Sc2Co5SiB2 [P4/mbm] by r²SCAN → average volume per atom 10.8 Å³/atom